{"formula": "Ni3In2S2", "sg": "R-3m", "case": "r2SCAN structure", "xc": "r2SCAN with spin–orbit coupling + Boltzmann transport with a constant mean free path", "remark": "the same calculation in r2SCAN missed its lab check; so anisotropic that a polycrystal's value can lie far from the mean", "ordinary weak-field Hall coefficient at 295 K (negative if electron-like) (field along a) [×10⁻¹⁰ m³/C]": -1.93, "ordinary weak-field Hall coefficient at 295 K (negative if electron-like) (field along c) [×10⁻¹⁰ m³/C]": 2.85, "ordinary weak-field Hall coefficient at 295 K (negative if electron-like) (averaged over directions) [×10⁻¹⁰ m³/C]": -0.336}